Calculated properties

Compound, Theory, Remark, "Arrhenius activation energy for diffusion along [001], including any point-defect formation term [eV]", "Arrhenius activation energy for diffusion along [1-30], including any point-defect formation term [eV]", "Minimum activation energy over directions, referenced to bulk diffusion [eV]", Activation energy of the triple product sδD_gb minus that of bulk diffusion (easiest direction) [eV]
Si diffusion along the Σ5 (310)[001] symmetric tilt grain boundary in fcc Cu, PBEsol, the same calculation in r2SCAN missed its lab check, 0.65, 1.22, -1.22, -1.56